Calculated properties

## Ti-W compound Ti3W in P21/m, #11
r²SCAN results
enthalpy of formation: 0.04 eV per atom

## YNb3O6 in C2/m
r²SCAN results
enthalpy of formation: -2.81 eV per atom

## ordered Bi2Te0.5S2.5 in P21/m, #11
r²SCAN+rVV10 results
enthalpy of formation: -0.39 eV per atom

## BiAuO(SO4) in P-421m, #113
r²SCAN+rVV10 results
enthalpy of formation: -0.98 eV per atom

## Mn-Au-Zn compound MnAu6Zn in Cm, #8
r²SCAN results
enthalpy of formation: -0.17 eV per atom

## YC in Cmc21
r²SCAN+rVV10 results
enthalpy of formation: -0.43 eV per atom

## lutetium nickel oxide Lu2NiO5 in P212121, #19
r²SCAN+U results
enthalpy of formation: -2.75 eV per atom

## half-Heusler MnAuSb
r²SCAN+rVV10 results
enthalpy of formation: -0.18 eV per atom